First-principles data

## CaOF (space group C2/m)
SevenNet-0 (machine-learned potential) results
lowest Γ-point phonon frequency excluding acoustic modes (imaginary reported as negative): 130.2 cm-1

## LiCo2Si (space group Fm-3m, no. 225)
PBEsol results
lowest Γ-point phonon frequency excluding acoustic modes (imaginary reported as negative): 259.2 cm-1

## HgZn4Te5 (space group I-4m2, no. 119), at a pressure of 4 GPa
HSE06 results
lowest Γ-point phonon frequency excluding acoustic modes (imaginary reported as negative): 22.73 cm-1

## TiIrPtFe (space group Pmmm, no. 47)
r2SCAN results
remark: doubtful
lowest Γ-point phonon frequency excluding acoustic modes (imaginary reported as negative): 99.28 cm-1

## MgCd2Zn2O5 (space group R3m, no. 160), biaxially strained by -1% in the (10-10) plane
r2SCAN results
lowest Γ-point phonon frequency excluding acoustic modes (imaginary reported as negative): 28.95 cm-1

## CdCN2 (space group R-3m, no. 166), +2.4% [11-20]/[1-100] shear strain
PET-OMAD-S (machine-learned potential) results
lowest Γ-point phonon frequency excluding acoustic modes (imaginary reported as negative): 185.3 cm-1

## Sn4S3SeTe4 (space group P3m1, no. 156)
rVV10 results
lowest Γ-point phonon frequency excluding acoustic modes (imaginary reported as negative): 12.58 cm-1

## HgZnSe2 (space group I-42d, no. 122), at a pressure of 4.5 GPa
HISS results
lowest Γ-point phonon frequency excluding acoustic modes (imaginary reported as negative): 30.40 cm-1

## Cd5Se4Te (space group C2/m, no. 12)
PET-OMAD-S (machine-learned potential) results
lowest Γ-point phonon frequency excluding acoustic modes (imaginary reported as negative): 43.93 cm-1

## HfSH2 (space group Pmn21, no. 31)
r2SCAN results
lowest Γ-point phonon frequency excluding acoustic modes (imaginary reported as negative): 95.99 cm-1

## Ga3AlPAs3 (space group Amm2), +1.5% biaxial strain in the (001) plane, other dimensions held
r2SCAN results
lowest Γ-point phonon frequency excluding acoustic modes (imaginary reported as negative): 67.93 cm-1

## MgCdSnS3 (space group P3m1, no. 156), biaxially strained by +1% in the (11-20) plane
r2SCAN results
lowest Γ-point phonon frequency excluding acoustic modes (imaginary reported as negative): 48.55 cm-1